Simulation summary

orthorhombic Ba2YGaTe5 (space group Cmc21)
functional: BLYP
formation energy: -1.40 eV/atom